DFT results

formula & space group & method & remark & bulk modulus [GPa] \\
\hline
TiTa$_2$W$_2$Mo$_4$ & C2/m & PET-MAD-S 1.6 (machine-learned potential) & - & 183 \\
Mg$_2$HfGeO$_6$ & R3 & SevenNet-0 (machine-learned potential) & - & 147 \\
Sb4Se4TeS & C2/m & BEEF-vdW & - & 16 \\
Ni7Ru & P-6m2 & MACE-MPA-0 (machine-learned potential) & - & 211 \\
Mg5Pt6Al & Immm & DFT-PBEsol & - & 148 \\
ordered Pt$_3$Si$_{0.75}$Ge$_{0.25}$ & Cm & PET-OMat-S (machine-learned potential) & - & 197 \\
CuZn$_3$Ga & Cmcm & DFT-PBEsol & - & 96 \\
Cs$_2$YbBr$_3$Cl & Immm & DFT-PBEsol & - & 19 \\
Sr4Pd8In3Ga & Fmm2 & PET-OMat-S (machine-learned potential) & - & 45 \\
CsCaHCl2 & P4/mmm & PET-MAD-S 1.6 (machine-learned potential) & - & 27 \\
MnS2O6F2 & P-3 & LDA+U & - & 32 \\
CuAg$_3$Al$_3$ & R3 & DFT-PBEsol & - & 111 \\
CaGa$_2$Al & Pnma & SevenNet-0 (machine-learned potential) & - & 51 \\
Sr$_4$Ag & Fdd2 & PET-OMat-S (machine-learned potential) & - & 14 \\
La6AlCrO2 & Fm-3m & MACE-MPA-0 (machine-learned potential) & - & 60 \\
LaGe$_3$ & R$\bar{3}$m & DFT-HSE06 & - & 71 \\
Zr$_6$N$_6$Te$_2$S & P$\bar{3}$1m & PET-OMAD-S (machine-learned potential) & - & 144 \\
RbLiH$_2$Br$_3$Cl & P1 & DFT-PBEsol & - & 12 \\
Ho2SbO2 & I4/mmm & MACE-MPA-0 (machine-learned potential) & - & 85 \\
Ag$_3$ZnAl$_6$ & P$\bar{3}$m1 & PET-OMAD-S (machine-learned potential) & doubtful: the cell is unstable against strain in DFT & 96 \\
Rb$_2$Ag$_2$HfTe$_4$ & C222 & DFT-PBEsol & - & 22 \\
Ta$_8$NiPt$_3$ & P422 & DFT-PBEsol & - & 248 \\
EuFe$_2$Si$_2$ & I4/mmm & DFT-r2SCAN & doubtful: it relaxed to a cell whose proportions differ from the given one's by over 8% & 100 \\
CuTaVO$_6$ & P1 & PET-OMat-S (machine-learned potential) & not the ground state & 105 \\